First-principles data

When Zr5Cu2Al in C2/m is calculated with r2SCAN, the unit cell dimension a is 6.122 Å, the lattice constant b is 6.123 Å and the c-axis lattice parameter is 8.689 Å.
We ran PBEsol on the NbIr8 (100) surface in I4/mmm (8.2 Å film) and found that its electronic DOS in a window of about ±0.2 eV centered on the Fermi energy is 1.204 states/eV per atom.
When a neutral iron monovacancy (site 1 of 4) in MnFe9Co2 in P4/mmm (24-atom cell, from the pure elements) is calculated with r2SCAN, the formation energy E_f is 1.7 eV.
When a slab model of the (11-20) surface of GdPtP (about 10 Å thick) is calculated with r2SCAN, the work function is 3.9 eV.
When Co substituting for In (3-fold site) in In3Se4 in R-3m (1 in 12) is calculated with r2SCAN (remark: doubtful: it includes the strain energy of another functional's geometry), the substitution energy E_sub is 1.0 eV.
When phosphorus-site silicon (site 3 of 5) in In5GaP5Sb in Pmm2 (1 in 20) is calculated with MACE-MPA-0 (machine-learned potential), the substitution energy E_sub is 1.2 eV.
We ran HSE06 on Ga substituting for Al (site 3 of 4) in NbMoCoAl9 in P312 (1 in 27) and found that its substitution energy E_sub is 0.3 eV.
When Hg substituting for Zn in Fr2ZnSe2 in Ibam (1 in 6) is calculated with HSE06, the calculated width of the largest electronic gap close to EF is 2.446 eV and the calculated HOMO-LUMO gap is 2.446 eV.
When the NdScO3 (001) surface in Pnma (11.1 Å film) is calculated with PBEsol, the surface formation energy is 1.2 J/m².
When Sc4Ni2ZnGa in R-3m is calculated with HSEsol, the calculated electronic band gap is 0.0 eV.
When Sn2HgO2Cl2 in C2/m is calculated with r2SCAN, the volume is 22 Å³ per atom.
When Ni2PdAu3Zn6 in I4mm is calculated with PBEsol, the volume is 14 Å³ per atom.
We ran PBEsol on a neutral Hf vacancy in Hf2GeAs3 in P-4m2 (24-atom cell, from the pure elements) and found that its formation energy E_f is 4.5 eV.
When YInSe2S in Cm is calculated with PET-MAD-S 1.6+D3(BJ) (machine-learned potential), the bulk elastic modulus is 36 GPa.
We ran r2SCAN on NbRu2Al in P4/mmm and found that its electronic DOS in a window of about ±0.2 eV centered on the Fermi energy is 0.291 states/eV per atom and its average electron speed at the Fermi level is 4.662 10⁵ m/s.
We ran optPBE-vdW on Fe8Zn in I4/mmm and found that its electronic DOS in a window of about ±0.2 eV centered on the Fermi energy is 0.890 states/eV per atom, its spin polarization near the Fermi level is -15.08 % and its maximum atom-resolved spin moment is 2.358 Bohr magnetons.
When an atomically thin sheet of LaBr2 in R3m (1 layer) is calculated with vdW-DF-C09, the work function is 4.2 eV.
When Hf3V3Ag4 in Amm2 is calculated with HSE06, the formation enthalpy is 0.1 eV/atom.
When the (110) surface of HfZrSi2 in P4/mmm (13.3 Å film) is calculated with optB88-vdW (remark: doubtful), the electronic DOS in a window of about ±0.2 eV centered on the Fermi energy is 0.307 states/eV per atom.
We ran r²SCAN+rVV10 on PbI2 in Cmc21 and found that its bulk elastic modulus is 14 GPa. Measurements on PbI2 (CdI2 type, P-3m1) find a bulk modulus of 14.71 GPa (298 K, isothermal, Hill average from single-crystal constants, Brillouin scattering).
When palladium-site nickel (next to 6 Sn and 3 Y) in YPdSn in P31m (1 in 9) is calculated with PBEsol, the electronic DOS in a window of about ±0.4 eV centered on the Fermi energy is 0.399 states/eV per atom.
When a neutral Si vacancy (next to 2 Ge, 3 Si and 5 W) in W3MoGe2Si6 in Pm (24-atom cell, from the pure elements) is calculated with r2SCAN, the formation energy E_f is 2.4 eV.
We ran PET-OMat-S (machine-learned potential) on the Ge3Te4 (110) surface in C2/m (11.4 Å film) and found that its surface formation energy is 0.1 J/m².
When Pt4PdCu7 in P-3m1 is calculated with HSE06, the formation enthalpy is -0.2 eV/atom.